Computed values

In experiments on LiFeO2 (cubic, Fm-3m), the density is 4.368 g/cm³ (single crystal). Calculations on LiFeO$_2$ in C2/c with DFT-r2SCAN yield a crystal density of 4.41 g/cm3 and a cohesive energy per atom of 4.87 eV atom⁻¹.